r²SCAN on r²SCAN+rVV10 geometries predicts that intact adsorbed NH3 on amorphous HfO2 with 6.7 OH groups/nm² (at a coverage of 0.84/nm²) (remark: one small patch, and a learned potential made the glass) has a shift of the vacuum level by the adsorbate (relative to the adsorbate-free surface) of -0.35 eV. r²SCAN predicts that a Ga atom (neighbours O at 1.78, 1.86, 1.87 and 1.89 Å; nearest metal Ga at 3.14 Å; 6.7 Å from the defect) at an O vacancy holding one H (charge 0; as H on metal; the missing O was bonded to 3 Ga; nearest metals Ga at 1.7 Å, Ga at 1.8 Å, Ga at 2.4 Å, Ga at 3.0 Å and Ga at 3.2 Å) in Ga2O3 in the amorphous phase (remark: a learned potential made the glass; this form is never the stable one in HSE06) has a net s spin on the atom (in its PAW sphere) of 0.002 electrons, a net p spin on the atom (in its PAW sphere) of 0.003 electrons and a net d spin on the atom (in its PAW sphere) of 0.002 electrons. HSE06//r²SCAN+rVV10 predicts that the reaction H(surface) + HF(g) → F(surface) + H2(g) on Si(110), with one H on each top Si atom, after replacing 0.8 H per nm² by F (1.25 nm² cell) (remark: r2SCAN+rVV10 missed its lab check on metals) has a mean reaction energy (from zero up to this coverage) of -0.82 eV. r²SCAN+rVV10 + spin-orbit coupling predicts that Hf-substitutional Re in freestanding ML 1T-HfS2 (remark: such values missed their lab check) has a transition level above valence band (+2/+1) of -0.54 eV, a transition level below conduction band (+2/+1) of 2.10 eV, a transition level relative to the vacuum level (+2/+1) of -7.18 eV, a transition level above valence band (+1/0) of -0.11 eV, a transition level below conduction band (+1/0) of 1.68 eV and a transition level relative to the vacuum level (+1/0) of -6.75 eV. DD-PBE0 gives F on O's site in amorphous In-Ga-Zn oxide (In:Ga:Zn = 5:1:3) (mean over sites, Fermi level at the conduction band minimum, against ½F2 and ½O2) (remark: a learned potential made the glass; not checked against measurements; some sites trap no further electrons) a formation energy (charge +1) of -0.91 eV. harmonic transition-state theory on r²SCAN+rVV10//rev-vdW-DF2 gives MoBr4* → MoBr3* + Br* on Mo(110) precovered with 8.0 N/nm² (periodic surface cell of 1.12 square nanometres) (remark: the same calculation in rev-vdW-DF2 missed its lab check on clean surfaces' barriers; the layer rearranges into a higher form than its reference, and a lower one may exist; an adsorbed state may be short-lived; it may split as it lands; the saddle has no imaginary mode on a rigid slab) a log10 of the forward rate constant in s⁻¹ (200 °C) of 7.2, a log10 of the forward rate constant in s⁻¹ (300 °C) of 8.1 and a log10 of the forward rate constant in s⁻¹ (400 °C) of 8.8. harmonic transition-state theory on optB88-vdW//rev-vdW-DF2 predicts that the reaction Sc(CH3NC(CH3)NCH2)* → Sc* + CH3NC(CH3)NCH2* on Sc/Si-terminated ScSi(010) (axes c < a < b) (remark: the same calculation in rev-vdW-DF2 missed its lab check on barriers; the program warned about an electronic state) has a log10 of the forward rate constant in s⁻¹ (200 °C) of -4.3, a log10 of the forward rate constant in s⁻¹ (300 °C) of -1.4, a log10 of the forward rate constant in s⁻¹ (400 °C) of 0.7 and a log10 of the backward rate constant in s⁻¹ (300 °C, per site at unit coverages) of 9.7. B2GP-PLYP-D3(BJ)//ωB97X-D3(BJ) gives the gas-phase electron-impact dissociative ionization e + NbF4(NCO) → NbF3(NCO)⁺ + F + 2e (remark: not checked against measurements) a thermochemical threshold energy at 0 K of 12.85 eV.